{"formula": "zinc indium gallium oxide ZnInGaO₄", "sg": "R3m, no. 160", "case": "assuming an ordered atomic arrangement", "xc": "HSE06 hybrid DFT", "Zn self-force constant along the stiffest principal axis [eV/Å²]": 10.9}